Task: estimate the r²SCAN+rVV10 with HSE06 band edges result for magnesium tungstate (010) [P2/c] on top of CdZnTe2(100) [P-4m2] [zincblende (110)].
Answer: valence offset (film less substrate) -2.62 eV and conduction offset (film less substrate) 0.665 eV

Task: estimate the r²SCAN+rVV10 result for HoAuSn(110) [F-43m] deposited on silica(01-11) [P3221].
Answer: work of separation 1.80 J/m², shortest distance across 2.11 Å and interface dipole -0.0520 eV

Q: What does r²SCAN+rVV10 give for yttrium borate (100) [Cmcm] deposited on germanium telluride (100) [Fm-3m]?
A: The work of separation is 0.845 J/m², the shortest distance across is 1.96 Å and the interface dipole is -1.26 eV.

Q: What does r²SCAN+rVV10 give for dititanium oxide (01-11) [P-3m1] deposited on tantalum nitride (10-10) [P-62m], lattice match 2?
A: The work of separation is 4.43 J/m², the shortest distance across is 2.05 Å and the contact potential is -0.214 eV.

Q: What does r²SCAN+rVV10 give for Co2Al9(001) [P21/c] deposited on LaPd3(110) [Pm-3m]?
A: The work of separation is 3.57 J/m², the shortest distance across is 2.44 Å and the contact potential is 0.228 eV.

Q: What does r²SCAN+rVV10 with HSE06 band edges give for rubidium chloride (110) [Fm-3m] on top of silicon(110) [Fd-3m], lattice match 2?
A: The valence offset (film less substrate) is -4.02 eV and the conduction offset (film less substrate) is 1.16 eV.

Q: What does r²SCAN+rVV10 with HSE06 band edges give for the Co2MnGe(100) [Fm-3m]/lead chlorofluoride (001) [P4/nmm] contact (remark: this method failed a lab check: a barrier's change between two metals on one substrate)?
A: The electron barrier is 0.376 eV and the hole barrier is 3.91 eV.

Task: estimate the r²SCAN+rVV10 result for yttrium diboride (11-20) [P6/mmm] deposited on ThCu2P2(10-11) [P-3m1].
Answer: shortest distance across 2.01 Å and interface dipole -0.546 eV

Task: estimate the r²SCAN+rVV10 result for strontium zirconate (100) [Pm-3m] deposited on germanium(100) [Fd-3m].
Answer: shortest distance across 1.97 Å and interface dipole -3.42 eV

Task: estimate the r²SCAN+rVV10 result for C2/c Pd5B2(100) on Fm-3m NiSi2(110).
Answer: work of separation 3.09 J/m², shortest distance across 2.36 Å and contact potential -0.236 eV

Task: estimate the r²SCAN+rVV10 result for P63/mmc La(0001) on Pm-3m CsPbF3(100), fit 2.
Answer: shortest distance across 2.27 Å and interface dipole 0.352 eV

Q: What does r²SCAN+rVV10 give for platinum(111) [Fm-3m] deposited on hafnium diselenide (0001) [P-3m1] (remark: this method failed a lab check: work of separation)?
A: The work of separation is 1.01 J/m².

Task: estimate the r²SCAN+rVV10 result for vanadium(100) [Im-3m] deposited on rhodium(100) [Fm-3m].
Answer: work of separation 5.98 J/m², shortest distance across 2.31 Å and contact potential -1.36 eV

Task: estimate the r²SCAN+rVV10 result for yttrium disilicide (11-20) [P6/mmm] deposited on Co2FeAl(111) [Fm-3m].
Answer: work of separation 4.08 J/m², shortest distance across 2.22 Å and contact potential -0.239 eV

Task: estimate the r²SCAN+rVV10 result for I4/mmm In(001) on P-6m2 MoP(10-10), fit 4.
Answer: work of separation 1.35 J/m², shortest distance across 2.68 Å and contact potential -1.51 eV

Q: What does r²SCAN+rVV10 give for monolayer Mo0.75W0.25Te2 stacked on monolayer tungsten ditelluride?
A: The binding energy is 17.2 meV/Å², the spacing is 3.90 Å and the interface dipole is 0.0451 eV.